According to r²SCAN+rVV10, the monolayer SnS2/Td-WTe2 interface has an unrelaxed interfacial cleavage energy of 0.233 J/m^2, an interfacial spacing of 3.43 Å, a contact work function of 4.68 eV and a vacuum level change (sheet-covered minus bare surface) of 0.523 eV. At the r²SCAN+rVV10 level, the monolayer WSe2/Re(10-10) interface shows an unrelaxed interfacial cleavage energy of 1.32 J/m^2, an interfacial spacing of 2.43 Å, a contact work function of 4.85 eV and a vacuum level change (sheet-covered minus bare surface) of -0.639 eV. At the r²SCAN+rVV10 level, the monolayer MoTe2/Ru(10-11) interface shows an unrelaxed interfacial cleavage energy of 1.76 J/m^2, an interfacial spacing of 2.29 Å, a contact work function of 5.06 eV and a vacuum level change (sheet-covered minus bare surface) of -0.657 eV. At the r²SCAN+rVV10 level, the monolayer α-In2Se3 (octahedral In down)/Sb(0001) interface shows an unrelaxed interfacial cleavage energy of 0.306 J/m^2, an interfacial spacing of 3.32 Å, a contact work function of 4.08 eV and a vacuum level change (sheet-covered minus bare surface) of -0.297 eV. At the r²SCAN+rVV10 level, the monolayer PtTe2/V(100) interface (remark: the sheet didn't stay whole) shows an unrelaxed interfacial cleavage energy of 3.77 J/m^2, an interfacial spacing of 1.99 Å, a contact work function of 3.80 eV and a vacuum level change (sheet-covered minus bare surface) of 0.777 eV. At the r²SCAN+rVV10 level, the monolayer MoSSe (S side down)/Sn(100) interface shows an unrelaxed interfacial cleavage energy of 0.437 J/m^2, an interfacial spacing of 3.21 Å, a contact work function of 4.22 eV and a vacuum level change (sheet-covered minus bare surface) of -0.150 eV. According to r²SCAN+rVV10, the monolayer GaSe/VSe2 interface has an unrelaxed interfacial cleavage energy of 0.247 J/m^2, an interfacial spacing of 3.52 Å, a contact work function of 5.22 eV and a vacuum level change (sheet-covered minus bare surface) of -0.159 eV. According to r²SCAN+rVV10, the monolayer GaS/TiC(100) interface has an unrelaxed interfacial cleavage energy of 0.461 J/m^2, an interfacial spacing of 2.95 Å, a contact work function of 4.64 eV and a vacuum level change (sheet-covered minus bare surface) of -0.389 eV. At the r²SCAN+rVV10 level, the monolayer MoS2/TiN(110) interface shows an unrelaxed interfacial cleavage energy of 1.33 J/m^2, an interfacial spacing of 2.50 Å, a contact work function of 3.07 eV and a vacuum level change (sheet-covered minus bare surface) of 1.48 eV. At the r²SCAN+rVV10 level, the monolayer WSe2/1T-TaSe2 interface shows an unrelaxed interfacial cleavage energy of 0.301 J/m^2, an interfacial spacing of 3.43 Å and a contact work function of 4.84 eV. At the r²SCAN+rVV10 level, the monolayer MoSSe (Se side down)/Ta(111) interface (remark: the sheet didn't stay whole) shows an unrelaxed interfacial cleavage energy of 1.97 J/m^2, an interfacial spacing of 2.12 Å, a contact work function of 3.91 eV and a vacuum level change (sheet-covered minus bare surface) of 1.26 eV. At the r²SCAN+rVV10 level, the monolayer arsenene/MoSi2(110) interface shows an unrelaxed interfacial cleavage energy of 1.36 J/m^2, an interfacial spacing of 2.48 Å, a contact work function of 4.21 eV and a vacuum level change (sheet-covered minus bare surface) of 0.185 eV. According to r²SCAN+rVV10, the monolayer PdS2/VTe2 interface has an unrelaxed interfacial cleavage energy of 0.292 J/m^2, an interfacial spacing of 3.30 Å, a contact work function of 4.80 eV and a vacuum level change (sheet-covered minus bare surface) of 0.111 eV. At the r²SCAN+rVV10 level, monolayer MoTe2 on PdBi2 shows an unrelaxed interfacial cleavage energy of 0.349 J/m^2, an interfacial spacing of 3.67 Å, a contact work function of 3.83 eV and a vacuum level change (sheet-covered minus bare surface) of 0.238 eV. At the r²SCAN+rVV10 level, the monolayer Bi2Se3/NiAl(110) interface (remark: the sheet didn't stay whole) shows an unrelaxed interfacial cleavage energy of 1.72 J/m^2, an interfacial spacing of 2.12 Å, a contact work function of 4.91 eV and a vacuum level change (sheet-covered minus bare surface) of -0.138 eV. At the r²SCAN+rVV10 level, the monolayer phosphorene/CoSi2(110) interface (remark: the sheet didn't stay whole) shows an unrelaxed interfacial cleavage energy of 1.95 J/m^2, an interfacial spacing of 2.33 Å, a contact work function of 5.02 eV and a vacuum level change (sheet-covered minus bare surface) of -0.353 eV. At the r²SCAN+rVV10 level, monolayer ZrNCl on As(0001) shows an unrelaxed interfacial cleavage energy of 0.216 J/m^2, an interfacial spacing of 3.42 Å, a contact work function of 4.38 eV and a vacuum level change (sheet-covered minus bare surface) of 0.390 eV. According to r²SCAN+rVV10, the monolayer PdS2/As(0001) interface has an unrelaxed interfacial cleavage energy of 0.287 J/m^2, an interfacial spacing of 3.05 Å, a contact work function of 4.55 eV and a vacuum level change (sheet-covered minus bare surface) of -0.0124 eV. According to r²SCAN+rVV10, the monolayer WS2/Cu(100) interface has an unrelaxed interfacial cleavage energy of 0.920 J/m^2, an interfacial spacing of 2.32 Å, a contact work function of 4.67 eV and a vacuum level change (sheet-covered minus bare surface) of -0.187 eV. At the r²SCAN+rVV10 level, the monolayer ZrS3/Pd(111) interface (remark: the sheet didn't stay whole) shows an unrelaxed interfacial cleavage energy of 2.19 J/m^2, an interfacial spacing of 2.10 Å, a contact work function of 5.33 eV and a vacuum level change (sheet-covered minus bare surface) of -0.133 eV. At the r²SCAN+rVV10 level, the monolayer PtSe2/Os(10-10) interface (remark: the sheet didn't stay whole) shows an unrelaxed interfacial cleavage energy of 2.09 J/m^2, an interfacial spacing of 2.09 Å, a contact work function of 5.18 eV and a vacuum level change (sheet-covered minus bare surface) of -0.0884 eV. At the r²SCAN+rVV10 level, the monolayer MoS2/Sb(0001) interface shows an unrelaxed interfacial cleavage energy of 0.267 J/m^2, an interfacial spacing of 3.39 Å, a contact work function of 4.23 eV and a vacuum level change (sheet-covered minus bare surface) of 0.203 eV. At the r²SCAN+rVV10 level, the monolayer MoSi2N4/TiN(100) interface shows an unrelaxed interfacial cleavage energy of 0.519 J/m^2, an interfacial spacing of 3.08 Å, a contact work function of 2.81 eV and a vacuum level change (sheet-covered minus bare surface) of 0.628 eV. According to r²SCAN+rVV10, the monolayer PtSe2/Pt3Sn(111) interface has an unrelaxed interfacial cleavage energy of 1.15 J/m^2, an interfacial spacing of 2.54 Å, a contact work function of 5.21 eV and a vacuum level change (sheet-covered minus bare surface) of -0.274 eV.